r2SCAN molecular dynamics run on F/Al(100) at a coverage of 0.8 atoms/nm², recoil ejection of AlF from the surface, whole AlF group kicked away from the surface along its normal, ligands shared with neighbours included, 8 Al-Al and 1 F-Al surface bonds, Al 1.16 Å below the topmost atom, 1.27 nm² slab cell at 0 K, single trajectory, 3.124 eV recoil finished: magnetic moment within the AlF's atomic spheres (at 15.23 fs) = 0.00 μB, magnetic moment within the AlF's atomic spheres (at 30.71 fs) = 0.00 μB, magnetic moment within the AlF's atomic spheres (at 48.32 fs) = 0.00 μB, magnetic moment within the AlF's atomic spheres (at 68.95 fs) = 0.00 μB, magnetic moment within the AlF's atomic spheres (at 90.76 fs) = 0.00 μB, magnetic moment within the AlF's atomic spheres (at 121.82 fs) = 0.00 μB